DFT results

B1 SrO, (001) surface, thickness t = 15.6 Å | PBEsol | EA 1.10 eV; vs expt.: SrO (Fm-3m): electron affinity = 1 eV
TlSe-type TlInSe2, (101) surface, thickness t = 10.4 Å | LDA | EA 3.73 eV
Ga2AlAsSb2 in Imm2, (100) surface, 8.6 Å film | HSE06@PBE | EA 3.95 eV
ordered In0.125Ga0.875Se0.625S0.375, two-dimensional (2D) nanosheet | PBE | EA 4.17 eV